Simulation summary

HfRuI6 in P-31m (-1.5% biaxial strain in the (0001) plane) was studied in rVV10, where its lowest Γ-point phonon frequency excluding acoustic modes (imaginary reported as negative) equals -46.75 1/cm.

the Hf-Cu-Ni-Al compound HfCuNiAl in P6$_3$mc was studied in HSE06 hybrid DFT, where its atomic volume equals 14.7 Å³/atom.

Within PET-MAD-S 1.6 (machine-learned potential), MoNb6Pd in I4/mmm is found to have an atomic volume of 17.4 Å³/atom.

Ti4ZnInC2 in P-6m2 was studied in optB88-vdW, where its atomic volume equals 14.5 Å³/atom.

the Ag-Au compound AgAu in P4/nmm (on the lattice of AgIn) was studied in AM05, where its average DOS within approximately ±0.2 eV of the Fermi level equals 0.313 states/eV per atom.

Within HSE06 hybrid DFT, the Ta-Cu compound TaCu$_3$ in P6$_3$/mmc is found to have an average DOS within approximately ±0.2 eV of the Fermi level of 0.614 states/eV per atom.

Within B3PW91, NaBaSb in P4/nmm (on the lattice of NaBaAs) is found to have a theoretical direct band gap of 1.229 eV.

Within LDA (VWN), the Sc-Ti-Fe compound ScTiFe$_4$ in F-43m (remark: doubtful) is found to have an average DOS within approximately ±0.4 eV of the Fermi level of 0.940 states/eV per atom, a spin polarization near the Fermi level of -0.13 % and a maximum site-projected spin moment of 1.793 μB.